Calculations on AlGaInSb3 (No. 25) with GGA-PBEsol yield a transverse elastic wave velocity in the polycrystal of 2.250 km s⁻¹ and a Θ_D (elastic) of 238.3 K.
With GGA-PBEsol, we obtain for ZnAlPO (Pca21) a transverse elastic wave velocity in the polycrystal of 3.223 km s⁻¹ and a Θ_D (elastic) of 432.3 K.